DFT results

With r²SCAN, we obtain for MgPd3Au3 (P63/m) an electric field gradient Vzz at Au of 7.23 ×10²¹ V/m², an EFG asymmetry (Au) of 0.01, an absolute value of eQV_zz/h at the gold nucleus of 95.6 MHz and a highest nuclear quadrupole resonance frequency of gold of 47.8 MHz. With r2SCAN with HSE06 band edges, we obtain for the Be self-interstitial in Cd2BeO3 (Cmc21) (at the allowed chemical potentials that minimize its formation energy) (remark: further charges may be stable) a defect formation enthalpy with the Fermi energy at midgap of 0.44 eV. With r²SCAN, we obtain for Ba5Sn2Sb (I4/mcm) a net magnetization of 0.00 μB/atom. With r2SCAN+rVV10, we obtain for Rb3PaPu2Se6 (C2/m) a mean net atomic charge of Rb from Bader analysis of 0.79 e, a mean net atomic charge of Pa from Bader analysis of 2.08 e, a mean net atomic charge of Pu from Bader analysis of 1.63 e and a mean net atomic charge of Se from Bader analysis of -1.28 e. With r²SCAN, we obtain for VWIr2 (Cmmm) an EFG asymmetry (W) of 0.03. With r²SCAN, we obtain for Pd2PtBi (Pmma) an electric field gradient Vzz at Pt of 6.45 ×10²¹ V/m² and an EFG asymmetry (Pt) of 0.44. With r2SCAN+SOC, we obtain for Fe6RhPd (Cmmm) a magnetic anisotropy constant K of 0.68 MJ/m³, a MAE of 0.072 meV per magnetic atom, a magnetocrystalline anisotropy field μ₀H_A of 0.78 T, a magnetic hardness parameter κ of 0.42 and a theoretical maximum energy product of 873 kJ/m³. With r2SCAN+SOC, we obtain for ordered Zr0.5Ti0.5Fe (P4/mmm) a magnetic anisotropy constant K of 0.41 MJ/m³, a MAE of 0.078 meV per magnetic atom, a magnetocrystalline anisotropy field μ₀H_A of 3.7 T, a magnetic hardness parameter κ of 2.54 and a theoretical maximum energy product of 16 kJ/m³. With r2SCAN+U, we obtain for YNi4Au3O12 (Im-3) a ratio of bulk modulus to shear modulus of 2.63. Calculations on a P substitutional on O in bixbyite indium oxide (Ia-3) with r2SCAN with HSE06 band edges (remark: further charges may be stable) yield a transition level (3+/+) above Ev of 2.14 eV, a transition level (3+/+) below Ec of 0.46 eV, a donor level (+/0) above Ev of 2.57 eV and a donor level (+/0) below Ec of 0.03 eV. Calculations on Rh2Pd3Pt2 (P-1) with r2SCAN+SOC yield a Rh orbital magnetic moment (spin quantization axis along [1 0.06 0.45]) of 0.079 μ_B, a Pt orbital magnetic moment (spin quantization axis along [1 0.06 0.45]) of 0.136 μ_B, a Rh orbital magnetic moment (spin quantization axis along [0.32 1 −0.38]) of 0.086 μ_B and a Pt orbital magnetic moment (spin quantization axis along [0.32 1 −0.38]) of 0.145 μ_B. Calculations on Co5Ir2 (C2/m) with r²SCAN yield an electric field gradient Vzz at Ir of -4.02 ×10²¹ V/m², an EFG asymmetry (Ir) of 0.29, an absolute value of eQV_zz/h at the iridium nucleus of 79.3 MHz and a highest nuclear quadrupole resonance frequency of iridium of 40.2 MHz.